Computed values

| crystal | symmetry | functional | largest magnitude of the magnetisation integrated over one Pd-centred atomic sphere [Bohr magnetons] | largest magnitude of the magnetisation integrated over one O-centred atomic sphere [Bohr magnetons] |
|---|---|---|---|---|
| K3Ca2PdO6 | C2/m, #12 | HSE | 0.40 | 0.12 |